DFT results

Formula; Space group; Case; Theory; Result
LaTiTaNbO8; P2; -; DFT-HSE06; theoretical energy gap 2.14 eV
zinc blende hafnium carbide; -; uniaxially strained by +2.4% along [111]; SevenNet-l3i5+D3(BJ) (machine-learned potential); "strain energy 4.231 meV atom⁻¹; longitudinal stress in uniaxial tension (+) or compression (−) 3.692 GPa"